DFT results

RPBE//r2SCAN+rVV10 predicts that the etch step (*O)2SiF2 + HF(g) + HF(g) → (*O)SiF3 + *OH + HF(g) (HF breaking the Si-O back bond, with a second HF as the proton's relay; once the site has reacted with 2 HF) on bare α-quartz SiO2(0001), closed by siloxane bridges (1.44 nm² cell) (remark: not checked against measurements) has an E_coads (both molecules before reaction, negative when bound) of -0.21 eV, a net energy change from isolated reactants to isolated products of -0.10 eV, an energy of reaction for the most favourable site examined, with reactants and products at infinite separation of -0.39 eV and a reaction energy from separated reactants to adsorbed products of -0.19 eV.